The etch step (*O)3SiF + HF(g) → (*O)2SiF2 + *OH (HF breaking the Si-O back bond) on SiO2 (amorphous, free surface OH: 1.4 nm⁻²) (Si site with initial bond lengths Si-F 1.58 Å and Si-O 1.63, 1.63, 1.65 Å, breaking the 1.65 Å bond, 1.45 nm² cell) was studied in transition-state theory on r²SCAN+rVV10 (remark: this method missed its lab check on barriers; one patch of a glass that a learned potential made; one site of one small amorphous model; other bonds change too; the surface is metastable, as it has a lower form), where its log₁₀[r(1 Torr, 25 °C)/s⁻¹] for reaction from the gas phase (r per free site) equals -8.3, its log₁₀[r(1 Torr, 250 °C)/s⁻¹] for reaction from the gas phase (r per free site) equals -3.7, its log₁₀[r(1 Torr, 600 °C)/s⁻¹] for reaction from the gas phase (r per free site) equals -1.2, its log base 10 of the per-second reaction rate constant of the adsorbed species at 25 °C equals -8.3, its log base 10 of the per-second reaction rate constant of the adsorbed species at 250 °C equals 0.5 and its log base 10 of the per-second reaction rate constant of the adsorbed species at 600 °C equals 5.2.

The reaction SiF4(g) → SiF3* + F* (dissociative adsorption) at two bonded surface atoms (bare Si and bare Si) on otherwise H-passivated Si(110) surface (cell area 1.25 nm²) was studied in transition-state theory on rev-vdW-DF2//r²SCAN+rVV10 (remark: r2SCAN+rVV10 missed its lab check on barriers), where its log10 of the pseudo-first-order rate constant (s⁻¹) for reaction of a free site with the gas at 1 Torr and 400 °C equals -0.3, its log10 of the pseudo-first-order rate constant (s⁻¹) for reaction of a free site with the gas at 1 Torr and 600 °C equals 0.3, its log10 of the pseudo-first-order rate constant (s⁻¹) for reaction of a free site with the gas at 1 Torr and 800 °C equals 0.7, its log10 of the pseudo-first-order rate constant (s⁻¹) for reaction of a free site with the gas at 1 Torr and 1000 °C equals 1.0 and its base-10 log of the elementary-step rate constant, in s⁻¹, from the adsorbed initial state at 400 °C equals 8.2.